DFT results

monoclinic SnB3O6 (space group P21/c)
functional: r2SCAN
net magnetic moment μ: 0.00 Bohr magnetons per atom

chalcopyrite CuAlS2
functional: r2SCANh
net magnetic moment μ: 0.00 Bohr magnetons per atom

2H-GaAs
functional: SCAN
net magnetic moment μ: 0.00 Bohr magnetons per atom

cubic Nb6BiTe (space group Pm-3)
functional: r2SCAN
net magnetic moment μ: 0.00 Bohr magnetons per atom

rhombohedral LiZn2PSe (space group R3m)
functional: r2SCAN+rVV10
net magnetic moment μ: 0.00 Bohr magnetons per atom

trigonal MgCd3TeS3 (space group P3m1)
functional: r2SCAN+rVV10
net magnetic moment μ: 0.00 Bohr magnetons per atom

rhombohedral Zr3NS4 (space group R-3m)
functional: r2SCAN
net magnetic moment μ: 0.00 Bohr magnetons per atom

scheelite-type BaMoO4
functional: r2SCAN
net magnetic moment μ: 0.00 Bohr magnetons per atom